DFT results

β-gallium oxide, selenium on the oxygen site, threefold O site, two Ga_oct neighbors, charge +2, off-center Se, free-carrier scattering neglected, 1e20 cm⁻³ defects by PBEsol (partly with r2SCAN force constants) + T-matrix and Boltzmann transport (remark: the same calculation in r2SCAN missed its lab check on dopants that give free carriers) => average mass-only phonon-defect scattering rate at 1.5 THz 0.45 ns⁻¹, average mass-only phonon-defect scattering rate at 2 THz 2.1 ns⁻¹, average mass-only phonon-defect scattering rate at 3 THz 31 ns⁻¹, average mass-only phonon-defect scattering rate at 4 THz 26 ns⁻¹, average mass-only phonon-defect scattering rate at 6 THz 26 ns⁻¹